First-principles data

At the r²SCAN molecular dynamics level, the recoil ejection of F from the surface of monoclinic HfO₂(1̄11) after fluorination to a coverage of 18.3 F/nm² (single trajectory, 8.179 eV given to the F on top of the slab (1 F-Hf bond to the surface), directed 25° off the outward normal along a random unobstructed azimuth, 1.31 nm² lateral cell, 0 K) shows a magnetic moment within the F's atomic spheres (at 7.25 fs) of 0.00 μB, a magnetic moment within the F's atomic spheres (at 14.62 fs) of 0.00 μB, a magnetic moment within the F's atomic spheres (at 23.4 fs) of 0.00 μB, a magnetic moment within the F's atomic spheres (at 35.52 fs) of 0.32 μB and a magnetic moment within the F's atomic spheres (at 47.24 fs) of 0.40 μB.

According to r²SCAN molecular dynamics, the recoil ejection of F from the surface of initially bare α-Al2O3(0001), then modified (added HF: 0.7 per nm²) (kick along the outward normal to the F atom, which has 1 F-Al bond to the surface and is outermost, 1.37 nm² cell at 0 K, one trajectory after a recoil of 8.389 eV) (remark: the fragment may still share charge with the slab where its flight was stopped) has a magnetic moment within the F's atomic spheres (at 6.05 fs) of 0.00 μB, a magnetic moment within the F's atomic spheres (at 13.03 fs) of 0.00 μB, a magnetic moment within the F's atomic spheres (at 19.8 fs) of 0.00 μB, a magnetic moment within the F's atomic spheres (at 28.77 fs) of 0.00 μB and a magnetic moment within the F's atomic spheres (at 39.27 fs) of 0.34 μB.